DFT results

o-HfO₂ [#29], F atom occupying an O lattice site next to a Hf vacancy defect by DFT-r2SCAN (remark: the host may rearrange around F_O–v_Hf(0); F_O–v_Hf can rearrange into a lower defect) => transition level above valence band (0/-1) 0.94 eV
AuInS [#14], In antisite on the S site by DFT-HSE06 (remark: further charges may be stable) => transition level above valence band (+3/+2) 0.66 eV, transition level below conduction band (+3/+2) 0.72 eV, transition level above valence band (+2/+1) 0.76 eV, transition level below conduction band (+2/+1) 0.63 eV, transition level above valence band (+1/0) 1.04 eV, transition level below conduction band (+1/0) 0.34 eV
α-Ga4GeO8 [C2/m], Mg on Ga's site, site 4i at 0.24 0 0.64 by DFT-HSE06 (remark: further charges may be stable) => transition level above valence band (+1/0) 0.36 eV, transition level below conduction band (+1/0) 3.92 eV, transition level above valence band (0/-1) 0.93 eV, transition level below conduction band (0/-1) 3.35 eV
double perovskite Ba₂DySbO₆, Si atom occupying a Sb lattice site by DFT-HSE06 (remark: 4f levels left out) => transition level above valence band (0/-1) 1.15 eV, transition level below conduction band (0/-1) 4.49 eV
monoclinic GaAlO₃, Mg atom occupying a Ga lattice site by r2SCAN with HSE06 band edges (remark: further charges may be stable) => transition level above valence band (0/-1) 1.56 eV, transition level below conduction band (0/-1) 3.58 eV
ordered Ga₀.₇₅Al₀.₂₅P [#121], P antisite on the Al site by DD-RSH-CAM => transition level above valence band (+2/+1) 1.26 eV, transition level below conduction band (+2/+1) 1.11 eV, transition level above valence band (+1/0) 1.46 eV, transition level below conduction band (+1/0) 0.91 eV, transition level above valence band (0/-1) 2.20 eV, transition level below conduction band (0/-1) 0.16 eV
CaV₂O₆ [#12], vanadium antisite on the Ca site by DFT-HSE06 => transition level above valence band (+3/+2) 0.80 eV, transition level below conduction band (+3/+2) 3.70 eV, transition level above valence band (+2/+1) 1.89 eV, transition level below conduction band (+2/+1) 2.61 eV, transition level above valence band (+1/0) 3.47 eV, transition level below conduction band (+1/0) 1.04 eV
wolframite-type GaTaO₄, Mg atom occupying a Ga lattice site by r2SCAN with HSE06 band edges => transition level above valence band (0/-1) 0.92 eV, transition level below conduction band (0/-1) 4.22 eV
Cu₆NbVTe₈ [#111], Ti atom occupying a Nb lattice site by DFT-HSE06 => transition level above valence band (0/-1) 0.07 eV, transition level below conduction band (0/-1) 1.29 eV
Ba2MgBi2 [Cmc21], Bi vacancy, site 4a at 0 0.44 0.79 by r2SCAN+rVV10 with HSE06 band edges => transition level above valence band (+2/+1) 0.42 eV, transition level below conduction band (+2/+1) 0.54 eV, transition level above valence band (+1/0) 0.90 eV, transition level below conduction band (+1/0) 0.05 eV
AgHg₂AlS₄ [#121], Al antisite on the Hg site by DFT-HSE06 => transition level above valence band (+1/0) 1.57 eV, transition level below conduction band (+1/0) 0.00 eV
moganite (SiO₂) [#15], F atom occupying an O lattice site, on the 8f position with (x, y, z) = (0.11, 0.16, 0.93) by r2SCAN with HSE06 band edges (remark: further charges may be stable) => transition level above valence band (+1/-1) 5.23 eV, transition level below conduction band (+1/-1) 2.54 eV
RbNaS [#129], Mg atom occupying a Na lattice site by r2SCAN+rVV10 with HSE06 band edges (remark: further charges may be stable) => transition level above valence band (+1/0) 3.39 eV, transition level below conduction band (+1/0) 0.08 eV
SrBi₂O₄ [#12], O vacancy defect, atomic position 4i: 0.33, 0, 0.58 by DD-RSH-CAM => transition level above valence band (+2/+1) 2.78 eV, transition level below conduction band (+2/+1) 2.03 eV, transition level above valence band (+1/0) 2.92 eV, transition level below conduction band (+1/0) 1.89 eV
zinc-blende Ge₀.₅Si₀.₅, Sb atom occupying a Ge lattice site by r2SCAN with HSE06 band edges (remark: further charges may be stable) => transition level above valence band (+1/0) 1.07 eV, transition level below conduction band (+1/0) 0.02 eV
ordered Cd₀.₅Zn₀.₅Te [#160], Li atom occupying a Cd lattice site by r2SCAN+rVV10 with HSE06 band edges => transition level above valence band (0/-1) 0.06 eV, transition level below conduction band (0/-1) 1.62 eV